Calculated properties

C2H5SH adsorbed on the clean ZrN(100) surface, coverage 0.73 per nm², intact | vdW-DF2 | shortest bond from adsorbate S to surface Zr 2.90 Å